Calculated properties

AlGa3P4 in No. 215 by GFN1-xTB (tight binding) → modulus of rigidity (Hill average) 38.13 GPa, VRH-averaged elastic modulus E 96.71 GPa, maximum phonon frequency at Γ (simulation cell) 361.9 cm⁻¹, GaP–AlP mixing energy (F-43m endmembers as reference) -34.49 meV/atom, Poisson's ratio from the Hill-averaged bulk and shear moduli 0.268, HV (empirical estimate) 5.757 GPa
Hg4TeSe3 in No. 215 by LDA (remark: doubtful) → modulus of rigidity (Hill average) 10.22 GPa, VRH-averaged elastic modulus E 28.99 GPa, polycrystalline transverse sound velocity 1.119 km/s, Debye temperature from elastic wave velocities 122.1 K